First-principles data

A15 V3Ir, r2SCAN structure by LAK + Boltzmann transport with a constant mean free path (remark: not checked against measurements) → transverse orbital magnetoresistance Δρ/ρ at Bλ = 100 T nm (averaged over three axes) 1.5 %, transverse orbital magnetoresistance Δρ/ρ at Bλ = 1000 T nm (averaged over three axes) 44 %, longitudinal orbital magnetoresistance Δρ/ρ at Bℓ = 100 T nm, averaged over three axes 0.17 %, longitudinal orbital magnetoresistance Δρ/ρ at Bℓ = 1000 T nm, averaged over three axes 3.3 %
Si(111), with one F on each top Si atom, recoil ejection of F from the surface, kick along the outward normal to the F atom, which has 1 F-Si bond to the surface and is outermost, 1.15 nm² cell at 0 K, one trajectory after a recoil of 6.78 eV by r²SCAN molecular dynamics → sphere-integrated magnetic moment on the F after 6.83 fs 0.00 μB, sphere-integrated magnetic moment on the F after 15.27 fs 0.00 μB, sphere-integrated magnetic moment on the F after 24.36 fs 0.37 μB, sphere-integrated magnetic moment on the F after 38.66 fs 0.55 μB, sphere-integrated magnetic moment on the F after 57.01 fs 0.59 μB
the reaction SiOC(CH3)(CHC(CH3)(O))* → acac* + Si* on Si-terminated MnP-type RhSi(011) (axes b < a < c), acac: acetylacetonate by rev-vdW-DF2 → stretched O-Si bond length in the TS geometry (bond breaking) 2.29 angstrom, magnitude of the TS imaginary frequency with the slab atoms held fixed 69 cm-1, transition-state net Bader charge of the adsorbate -0.34 e, E_ZPE(TS) − E_ZPE(IS) -0.02 eV
gas-phase ligand-exchange reaction Co(CH2CHCH2)(CO)3 + AlH3 → CoH(CO)3 + AlH2(CH2CHCH2) by ωB97M-V//ωB97X-D3(BJ) → ratio of the Eckart tunneling-corrected to the uncorrected rate constant for the highest TS at 100 °C 1, ratio of the Eckart tunneling-corrected to the uncorrected rate constant for the highest TS at 200 °C 1, ratio of the Eckart tunneling-corrected to the uncorrected rate constant for the highest TS at 300 °C 1, ratio of the Eckart tunneling-corrected to the uncorrected rate constant for the highest TS at 400 °C 1
ScF3(100) at its fivefold site, reaction Sc* + 3 F* + Si(CH3)3(OCH3)(g) → Sc vacancy + ScF2(OCH3)(g) + SiF(CH3)3(g) at a top Sc atom (originally bonded to 5 F), 1.62 nm² cell by rev-vdW-DF2//r²SCAN+rVV10 (remark: r2SCAN+rVV10 missed its lab check on which materials etch; the vacancy's form may be peculiar to r2SCAN+rVV10) → total reaction energy per atom removed 5.01 eV
interstitial H near the interface of SiO2 on Si(001) (model 3), 0.5 Å into the amorphous SiO2 from interface 1, bonded to 1 Si at charge +1, bonded to 1 Si at charge -1, Fermi level at the VBM of Si, against H2 molecules by HISS (remark: one site in one model; not checked against measurements) → defect formation energy in charge state +1 -0.66 eV, defect formation energy in charge state -1 2.48 eV
Ir(cod) adsorbed on Ir(111), cod: 1,5-cyclooctadiene by rev-vdW-DF2 → adsorbate net charge from Bader charge analysis 0.29 e, work-function difference between the surface with and without the adsorbate, one adsorbate per 1.03 nm² -1.22 eV, highest harmonic vibrational frequency of the adsorbate 3017 cm-1
NiSi2 (Fm-3m), free-standing 1.24 nm thick (111) film, 12 atomic layers, both faces Si-terminated and cut 0.78 Å above the next Ni layer, with 8 Cl atoms/nm² adsorbed in an ordered layer on the top face by PBEsol on rescaled r²SCAN geometries → density of states at the Fermi energy per conductor atom 0.263 states/(eV atom)
stack of two WSSe monolayers with opposing dipoles (S-W-Se/Se-W-S) in the AbA BcB arrangement, sites lettered from the bottom, anions in capitals, doped by two symmetric gates, carriers at 300 K, atoms held fixed by r²SCAN+rVV10 (remark: not checked against measurements) → carrier fraction in layer 1 (counted from the bottom) at 0.3×10¹³ cm⁻² electron doping 0.57, carrier fraction in layer 2 (counted from the bottom) at 0.3×10¹³ cm⁻² electron doping 0.43, carrier fraction in layer 1 (counted from the bottom) at 1×10¹³ cm⁻² electron doping 0.56, carrier fraction in layer 2 (counted from the bottom) at 1×10¹³ cm⁻² electron doping 0.44, carrier fraction in layer 1 (counted from the bottom) at 3×10¹³ cm⁻² electron doping 0.54, carrier fraction in layer 2 (counted from the bottom) at 3×10¹³ cm⁻² electron doping 0.46
the aqueous oxidation of the Ge-Si bond of Ge(SiH3)(OH)2-SiH3 (a cluster model of SiGe) by peracetic acid, 3 further explicit waters, etchant at 1 mol/L, multistep oxidation by LC-ωPBE-D3(BJ)/SMD//B3LYP-D4 (remark: this method missed its lab check) → G(reactant complex) − G(separated reactants) at 25 °C 18.3 kJ/mol, ΔG‡(TS1) relative to separated reactants (Ge–O formation + 3 H transfers, 25 °C) 67.2 kJ/mol, ΔG of the first intermediate (adduct) vs. separated reactants at 25 °C 31.5 kJ/mol, Gibbs energy of the second transition state relative to the separated reactants (Si-O forms and Ge-O breaks, 25 °C) 78.1 kJ/mol, Gibbs energy of the second intermediate relative to the separated reactants (with the bond whole, 25 °C) 70.4 kJ/mol, Gibbs energy of the third transition state relative to the separated reactants (Ge-O forms, Ge-Si breaks, O-O breaks and 2 H transfers, 25 °C) 87.8 kJ/mol
electron-impact cracking of MnBr(CO)5 gas to Mn(CO)5⁺ + Br + 2e⁻ by r²SCAN-D4//ωB97X-D3(BJ) (remark: not checked against measurements) → 0 K thermochemical threshold energy 10.57 eV
amorphous InGaZnO4 quenched at 3 K/ps, Zn atom (bonded to 4 O; 2.99 Å from the defect) at interstitial H (charge +1; as a hydroxyl; nearest metals Zn at 2.3 Å, Ga at 2.4 Å, In at 2.5 Å, In at 2.8 Å and Zn at 3.0 Å) by r²SCAN (remark: such values missed their lab check; a learned potential made the glass; includes a lasting rearrangement of the glass) → ⁶⁷Zn quadrupole coupling constant (C_Q) 21.5 MHz, electric-field-gradient (EFG) asymmetry η 0.07
single In-for-Rh substitution 4.3 Å under the mixed Al–Rh termination of RhAl(110) by rev-vdW-DF2 → Δz of In from the topmost clean-surface atoms (positive outward) -4.23 angstrom, off-center displacement of In 0.11 angstrom, nearest-neighbor In–Al distance 2.71 angstrom, nearest-neighbor In–Rh distance 2.86 angstrom, q_Bader(In) -0.30 e, greatest distance moved by a host atom 0.24 angstrom
the reaction CH2C* → CHC* + H* on Ni-terminated δ-Ni2Si(100) (axes b < a < c) by rev-vdW-DF2 (remark: this method missed its lab check) → activation barrier relative to the adsorbed reactant 1.16 eV
Sr/Sn co-doped zinc-blende AlN (16.7% Sr and 16.7% Sn, as fractions of cation sites), stress-free, one quasi-random Al32Sr8Sn8N48 cell by r²SCAN+rVV10 → ECN(Al) 3.9, average bond length l_av of Al 1.912 angstrom, ECN(Sn) 4.0, average bond length l_av of Sn 2.078 angstrom, ECN(Sr) 4.0, average bond length l_av of Sr 2.400 angstrom
the reaction C2H2* → 2 CH* on Al/Ni-terminated NiAl(110) by rev-vdW-DF2 (remark: not checked against measurements) → reaction energy at infinite separation of the adsorbed species 0.52 eV
an O vacancy in amorphous In-Ga-Zn oxide (In:Ga:Zn = 3:1:1) by r²SCAN + transition-state theory (remark: a learned potential made the glass; not checked against measurements) → standard deviation over samples of the activation energy of the defect's diffusivity at charge +2, 100 to 400 °C 0.26 eV
coincidence interface of Cu(111) with bcc Ta(110), matched at 14:10 surface cells, rotated by 10.2°, Ta strained by 3.1% and -2.7% by r²SCAN+rVV10 (remark: not checked against measurements; an idealized interface) → cleavage energy within the Cu, with the interfacial Cu layer remaining attached 3.69 J/m2
amorphous Si3N4 with surface densities of 4.3 NH2 and 4.3 NH per nm², reaction N-H* + Ge2H6 → N-GeH3* + GeH4, 1.16 nm² cell by r²SCAN+rVV10 (remark: its edge-sharing tetrahedra may be unusually reactive; one patch of a glass that a learned potential made; the slab has a lower form) → length of the Ge-N bond created by the reaction, measured in the product 1.81 angstrom
*Ta(NH2)F3 → *Ta(HF)(NH)F2 on ε-TaN(10-11) (N-terminated) by r²SCAN+rVV10//rev-vdW-DF2 (remark: the same calculation in rev-vdW-DF2 missed its lab check) → activation barrier relative to the adsorbed reactant 2.22 eV
tetragonal (P42/nmc) Hf0.5Zr0.5O2 with La on 3.12% of the cation sites, Al on 3.12% of the cation sites and compensating vacancies on 1.56% of the O sites, stress-free, one quasi-random Hf15Zr15LaAlO63 cell by HSE06 on r²SCAN+rVV10 geometries (remark: not checked against measurements; the tetragonal cell is distorted, and is tetragonal only on average) → energy of the highest filled state with respect to the polar Pca2_1 phase's, with the anions as the alignment reference -0.06 eV, conduction band edge relative to that of the polar Pca21 phase, with levels aligned at the anions 0.54 eV
RuSi (Pm-3m, no. 221), unsupported 0.44-nm-thick nanosheet with (100) faces, made, 3 atomic layers, both faces Si-terminated by r²SCAN (remark: this method missed its lab check on elements' work functions) → WF 5.18 eV
dissociation of [Al(SO4)(H2O)5]⁺ into [Al(SO4)(OH)(H2O)4] and H⁺ in aqueous solution, ligand, in any protonation state: sulfate by r²SCAN-D4/SMD//B3LYP-D4 with 12 explicit outer waters (remark: the same calculation in ωB97M-V/SMD missed its lab check; the method's mean absolute error on like measurements is 2.6 log units) → pK_a at 25 °C 4.4
diamond-cubic Ge (Fd-3m), N on Ge's site next to interstitial F, at the measured lattice, charge 0, atom: Ge with 1 N at 1.96 Å and 3 Ge at 2.44 to 2.54 Å, 2.0 Å from the defect by PBEsol ΔSCF on r²SCAN geometries (remark: such values missed their lab check; one k-point can split like atoms by about 0.3 eV; less sure, as charge may have moved towards the hole) → Ge 2p core-level shift relative to the perfect crystal 0.34 eV
adsorbed SiCl on the (110) surface of tungsten, 1.14 nm² cell by RPBE//rev-vdW-DF2 → average formation energy ΔE_form per adsorbed species at 0.9 adsorbates/nm², with gaseous SiH4, HCl and H2 as references -2.18 eV, average formation energy ΔE_form per adsorbed species at 3.5 adsorbates/nm², with gaseous SiH4, HCl and H2 as references -2.20 eV, average formation energy ΔE_form per adsorbed species at 5.3 adsorbates/nm², with gaseous SiH4, HCl and H2 as references -2.07 eV, average formation energy ΔE_form per adsorbed species at 7.0 adsorbates/nm², with gaseous SiH4, HCl and H2 as references -1.96 eV, average formation energy ΔE_form per adsorbed species at 8.8 adsorbates/nm², with gaseous SiH4, HCl and H2 as references -1.69 eV, average formation energy ΔE_form per adsorbed species at 10.5 adsorbates/nm², with gaseous SiH4, HCl and H2 as references -1.46 eV
interstitial oxygen in amorphous indium gallium oxide (In:Ga = 1:2), at a site where it rests at charge 0 as a peroxide ion, with O bonded to Ga at 1.95 Å, In at 2.31 Å, In at 2.54 Å, and O bonded to In at 2.19 Å, In at 2.22 Å, In at 2.49 Å, Fermi level at the conduction band minimum, against ½O2 by HISS (remark: a learned potential made the glass; not checked against measurements, and a related check on crystals missed; one site in one model) → formation energy in charge state 0 0.93 eV, formation energy in charge state -2 -2.75 eV
gas-phase dissociative electron attachment e⁻ + ZnMe(iPr) → ZnMe⁻ + iPr by B2GP-PLYP-D3(BJ)//ωB97X-D3(BJ) (remark: not checked against measurements) → 0 K thermochemical threshold energy 1.84 eV
second intermediate in the aqueous cleavage of the Si-O bond of SiF3-OSi(NH2)3 (a cluster model of silicon oxynitride) by acid hydrolysis with H3O⁺, 3 further explicit waters, etchant at 1 mol/L, associative path; at this point: adduct by ωB97M-V/SMD//B3LYP-D4 → Wiberg bond index of the Si–O bond to the leaving group 0.61, IAO-derived charge of the silicon center 2.02 e, leaving O atom charge (IAO) -1.00 e
5-layer stack of WS2 in AbA BcB CbC BcB AbA stacking, sites lettered from the bottom, anions in capitals by r²SCAN+rVV10 (remark: not checked against measurements) → binding energy per pair of adjacent layers 22.52 meV Å⁻², dipole potential step (upper vacuum relative to lower vacuum) 0.0 mV, P_2D (out of plane, positive upward) 0.000 pC/m
polar Pca2₁ HfO2 with cation-site fractions of 12.5% In and 12.5% Ta, stress-free, one quasi-random Hf24In4Ta4O64 cell by HSE06 (remark: not checked against measurements) → direction-averaged optical permittivity 4.49
clean (110) facet of Mo, reaction Zr(NMe2)4 → Zr(NMe2)3* + NMe2* (Zr(NMe2)4 = tetrakis(dimethylamido)zirconium), 1.12 nm² cell by r²SCAN+rVV10 → Zr–N separation at the saddle point for the bond that breaks 2.97 angstrom, lower bound on the imaginary frequency of the transition state 40 cm-1
WF6 adsorbed on OH-terminated amorphous HfO2 (6.7 OH nm⁻²), coverage 0.84 per nm², intact by r²SCAN+rVV10 (remark: partly dissociated, with a bond stretched by over 18%; one small patch, and a learned potential made the glass; a bond of the surface opens) → surface deformation energy 5.31 eV, adsorbate deformation energy 4.61 eV, ΔE_int of the deformed adsorbate and slab -11.87 eV, ΔE_c,nl on adsorption (nonlocal dispersion term) -0.42 eV